* Hf$_4$MoC$_3$N$_2$ [R$\bar{3}$m, No. 166], neutral carbon vacancy (V$_{C}$) (next to 3 Hf and 3 Mo), 30-atom cell, from the pure elements: r2SCAN ΔE$_f$ 0.75 eV
* MnRu$_2$As [P4/mmm, No. 123], neutral antisite manganese on the ruthenium sublattice (Mn$_{Ru}$), 32-atom cell, from the pure elements: PBEsol ΔE$_f$ 0.09 eV
* Ta$_2$Sn$_3$SSe$_9$ [P3m1, No. 156], neutral tantalum vacancy (V$_{Ta}$) (site 1 of 2), 45-atom cell, from the pure elements: PET-MAD-S 1.6 (machine-learned potential) (remark: doubtful: it includes the strain energy of another functional's geometry) ΔE$_f$ 3.73 eV
* NbTi$_5$Si$_6$ [Immm, No. 71], neutral carbon interstitial defect (C$_{i}$), 24-atom cell, from the pure elements: HSE06 (remark: doubtful: it includes the strain energy of another functional's geometry) ΔE$_f$ 1.92 eV
* Sc6Au5Ga [C2/m], neutral N interstitial, 36-atom cell, from the pure elements: r2SCAN+SOC (remark: doubtful: it includes the strain energy of another functional's geometry) ΔE$_f$ -1.53 eV
* MgPb$_3$S$_3$Se [R3m, No. 160], neutral selenium vacancy (V$_{Se}$), 32-atom cell, from the pure elements: PBEsol ΔE$_f$ 1.98 eV
* CeNiGa6 [P4/mmm], neutral Ni-on-Ga antisite (next to 5 Ga), 32-atom cell, from the pure elements: MACE-MPA-0 (machine-learned potential) ΔE$_f$ -0.57 eV
* Y$_2$SiSe [P4/mmm, No. 123], neutral silicon vacancy (V$_{Si}$), 32-atom cell, from the pure elements: HSE06 (remark: doubtful: it includes the strain energy of another functional's geometry) ΔE$_f$ 1.65 eV
* V$_4$AuSiC$_2$ [P$\bar{6}$m2, No. 187], neutral antisite vanadium on the gold sublattice, 32-atom cell, from the pure elements: optB88-vdW (remark: doubtful: it includes the strain energy of another functional's geometry) ΔE$_f$ 0.16 eV
* PdAl$_3$ [Pnma, No. 62], neutral palladium vacancy (V$_{Pd}$), 32-atom cell, Pd-rich: PBEsol ΔE$_f$ 2.66 eV
* SrZrN$_2$ [R$\bar{3}$m, No. 166], neutral antisite zirconium on the strontium sublattice (Zr$_{Sr}$), 52-atom cell, from the pure elements: r2SCAN+rVV10 (remark: doubtful: it includes the strain energy of another functional's geometry) ΔE$_f$ -1.05 eV
* ordered MoS$_{1.5}$Te$_{0.5}$ [P2/m, No. 10], neutral sulfur vacancy (V$_{S}$) (site 1 of 3), 24-atom cell, from the pure elements: SCAN+rVV10 (remark: doubtful: it includes the strain energy of another functional's geometry) ΔE$_f$ 3.57 eV
* FeCoGa [I4mm, No. 107], neutral iron vacancy (V$_{Fe}$), 27-atom cell, from the pure elements: PET-OMat-S (machine-learned potential) ΔE$_f$ 0.95 eV
* TaPd$_6$Te [P4/mmm, No. 123], neutral palladium vacancy (V$_{Pd}$) (next to 8 Pd, 2 Ta and 2 Te), 32-atom cell, from the pure elements: r2SCAN+SOC (remark: doubtful: it includes the strain energy of another functional's geometry) ΔE$_f$ 1.37 eV
* La$_3$Pt$_7$Ag$_2$ [C2/m, No. 12], neutral silver vacancy (V$_{Ag}$), 36-atom cell, from the pure elements: r2SCAN ΔE$_f$ -0.21 eV
* La$_2$Pt$_3$Sn [P6$_3$/mmc, No. 194], neutral antisite platinum on the tin sublattice (Pt$_{Sn}$), 36-atom cell, from the pure elements: TM (remark: doubtful: it includes the strain energy of another functional's geometry) ΔE$_f$ 0.71 eV
* MgZn$_5$O$_6$ [C2/m, No. 12], neutral antisite magnesium on the zinc sublattice (Mg$_{Zn}$) (site 3 of 3), 36-atom cell, from the pure elements: PBEsol ΔE$_f$ -2.85 eV
* LaAu$_2$Ge$_2$ [I4/mmm, No. 139], neutral lanthanum vacancy (V$_{La}$), 25-atom cell, from the pure elements: r2SCAN ΔE$_f$ 4.36 eV
* K$_2$ZnTe$_2$ [C2/c, No. 15], neutral tellurium vacancy (V$_{Te}$), 30-atom cell, from the pure elements: optB88-vdW (remark: doubtful: it includes the strain energy of another functional's geometry) ΔE$_f$ 2.60 eV
* MnPd$_{14}$Ga [P4/mmm, No. 123], neutral hydrogen interstitial defect (H$_{i}$), 32-atom cell, from the pure elements: LDA (remark: doubtful: it includes the strain energy of another functional's geometry) ΔE$_f$ -0.62 eV
* ZrZn$_3$ [P6$_3$/mmc, No. 194], neutral zirconium vacancy (V$_{Zr}$), 24-atom cell, Zn-rich: r2SCAN+SOC ΔE$_f$ 0.97 eV
* AgCuF$_6$ [P312, No. 149], neutral fluorine vacancy (V$_{F}$), 24-atom cell, from the pure elements: PBEsol ΔE$_f$ 1.12 eV
* Ba$_3$MnSn$_2$O$_9$ [P$\bar{3}$m1, No. 164], neutral antisite manganese on the tin sublattice (Mn$_{Sn}$), 30-atom cell, from the pure elements: r2SCAN ΔE$_f$ 0.21 eV
* Hf$_5$S$_6$Se$_2$Te$_2$ [Cm, No. 8], neutral sulfur vacancy (V$_{S}$) (site 3 of 6), 30-atom cell, from the pure elements: rVV10 (remark: doubtful: it relaxed to a cell whose proportions differ from the given one's by over 8%) ΔE$_f$ 4.07 eV